First-principles data

Crystal & Space group & Method & Remark & Mixing enthalpy with respect to I4/mmm Cs$_2$NiO$_2$ and I4/mmm Rb$_2$NiO$_2$ [meV atom⁻¹] \\
\hline
CsRb3Ni2O4 & Amm2 & PBEsol+U & doubtful: it includes the strain energy of another functional's geometry & 6.389 \\